Calculated properties

Crystal	Case	Theory	Remark	Shortest bond length Al-Ru [Å]	Longest bond length Al-Ru [Å]	Shortest bond length Al-Al [Å]	Longest bond length Al-Al [Å]	Bond length Al-Cl (to the adsorbate) [Å]
clean RuAl(110) slab	surface Al atom (bonded to 6 Ru and 3 Al, and to Cl of the adsorbate; level with the adsorbate-free surface's top heavy atom) beside reacted ClF3 (split into Cl (on Al and Ru), F (on Al and Ru) and 2 × F (on Al)), coverage 1.00 per nm²	r2SCAN+rVV10	other products may be lower	2.52	2.72	2.83	3.00	2.33